DFT results

Q: What does PBE give for the (110) surface of orthorhombic tridymite (silica) in C222$_{1}$ (13.0 Å thick film)?
A: The ionization energy is 6.92 eV.
As measured, SiO2 (amorphous) has an ionisation energy of 9.4 eV.

Q: What does r2SCAN+SOC give for the (11$\bar{2}$0) surface of CuPt-ordered In$_{0.5}$Al$_{0.5}$P (12.1 Å thick film)?
A: The ionization energy is 5.68 eV.

Task: estimate the LDA result for a sheet of BN in Fmm2 (2 layers).
Answer: ionization energy 6.04 eV

Task: estimate the PW91 result for a sheet of Ga4Te3S (remark: doubtful).
Answer: ionization energy 5.59 eV